Calculated properties

Within DFT (r2SCAN), TiCoNiAg [P4mm] (remark: doubtful: it includes the strain energy of another functional's geometry) is found to have a formation energy of -0.1 eV/atom.
Within DFT-PBEsol, GeZr3O8 [#115] is found to have a formation energy of -3.0 eV/atom.